formula; space group; system; theory; remark; electron affinity χ [eV]
K2CdSnS4 (100) surface; #82; d_slab = 10.9 Å; r2SCAN; -; 3.7
AuBiTe (001) surface; #198; d_slab = 10.3 Å; HSE06; -; 4.3
LaOBr; -; film with its surfaces parallel to the (101) planes, thickness ~14 Å, Sb replacing the outermost La atoms; r2SCAN; -; 3.1
Rb2MgHF3 (100) surface; #71; d_slab = 10.1 Å; r2SCAN; -; 0.4
BaMnAs2O8 (100) surface; #12; d_slab = 8.1 Å; r2SCAN; not the ground state; 6.0
Ca2Cu2PAs (11-20) surface; #187; d_slab = 4.1 Å; HSE06; -; 2.7
Cs4RuO4; C2/m; (010) surface, 13.2 Å film; HSE06; -; 2.0
SrZnOTe; Cmc21; (100) surface, 6.4 Å film; HSE06; -; 2.3
tetragonal GdNbO4 (001) surface; -; d_slab = 11.0 Å; HSE06; -; 2.9
GaAl2P3 (10-10) surface; #157; d_slab = 17.3 Å; r2SCAN+D3(BJ)-ATM; -; 3.8
Ag4SiO4 (001) surface; #86; d_slab = 7.0 Å; HSE12s; -; 5.7
clinopyroxene CaZnGe2O6 (001) surface; #15; d_slab = 10.5 Å; HISS; -; 2.7